Calculated properties

According to HSE06, a (001)-oriented hafnium disulfide surface [Fd-3m, #227] (5.1 Å film) has an electron affinity χ of 4.14 eV.
At the PBEsol level, a (010)-oriented copper germanium sulfide surface [Fdd2, #43] (16.7 Å film) shows an electron affinity χ of 4.75 eV.
According to PBEsol, a (100)-oriented CuCd2InS4 surface [I-42m, #121] (8.5 Å film) has an electron affinity χ of 4.02 eV.
At the PBEsol level, a (001)-oriented cotunnite lead chloride surface [Pnma, #62] (10.0 Å film) shows an electron affinity χ of 4.38 eV.
At the LDA level, a (010)-oriented Pb4SnSe2Te3 surface [Imm2, #44] (12.6 Å film) (remark: doubtful: the k-points may have missed a band edge, or a crossing of bands) shows an electron affinity χ of 3.80 eV.
According to HSEsol, the (010) surface of Mn3ReO6 [P21/c] (5.2 Å film) (remark: not the ground state; doubtful: this k-mesh is coarse for a metal) has an electron affinity χ of 4.16 eV.
At the TM level, a (100)-oriented cobalt phosphoselenide surface [Pca21, #29] (11.0 Å film) shows an electron affinity χ of 4.86 eV.
According to PBEsol, a (11-20)-oriented TlMnSbI6 surface [P312, #149] (15.0 Å film) has an electron affinity χ of 4.07 eV.
At the HSEsol level, a (110) film of ScCuSe2 (about 11 Å thick (on the ordered crystal's own axes)) shows an electron affinity χ of 4.02 eV.
According to r2SCAN, a (11-20)-oriented In2Al2N3P surface [P3m1, #156] (8.5 Å film) has an electron affinity χ of 4.11 eV.
At the HSE06 level, the (100) surface of Zn4O3S [I-42m] (7.2 Å film) shows an electron affinity χ of 3.96 eV.
According to HSE12, a Bi-for-S substitution (Bi_S) in a sheet of SnSSe (1 in 12) (remark: doubtful) has an electron affinity χ of 5.23 eV.
At the HSE06 level, the (110) surface of Rb2RhCo2S4 [Fmmm] (9.8 Å film) shows an electron affinity χ of 2.94 eV.
According to vdW-DF2, a (100)-oriented BeZn3S4 surface [I-42m, #121] (7.8 Å film) has an electron affinity χ of 5.68 eV.
At the r2SCAN level, a (100)-oriented CuGa2AsTe2 surface [I-4m2, #119] (4.2 Å film) shows an electron affinity χ of 3.79 eV.
At the HSE06 level, a (11-20)-oriented In4NP3 surface [P3m1, #156] (6.0 Å film) shows an electron affinity χ of 4.11 eV.